Computed values

Calculations on a free-standing (100) film of 6 cation layers cut from antipolar orthorhombic (Pbca) HfO2 (indexed on a 10.0 × 5.2 × 5.0 Å cell, 1×2 cell, bare) with r2SCAN+rVV10 (remark: not checked against measurements) yield an ECoN in cation layer 1 from the surface (mean of both sides) of 5.05, an ECoN in cation layer 2 from the surface (mean of both sides) of 6.7 and an ECoN in cation layer 3 from the surface (mean of both sides) of 6.9.
Calculations on a polar o-phase (Pca21) ZrO2 (101) film with 4 layers of metal ions and vacuum on both sides (P ∥ c, OH⁻(ads) on the P+ face and H⁺(ads) on the P− face, 1 of each per 37 Å² cell) with r2SCAN+rVV10 (remark: not checked against measurements) yield a CN_eff (cation layer 1 from the polarization's positive face) of 5.2, a CN_eff (cation layer 2 from the polarization's positive face) of 6.7, a CN_eff (cation layer 3 from the polarization's positive face) of 6.6 and a CN_eff (cation layer 4 from the polarization's positive face) of 5.0.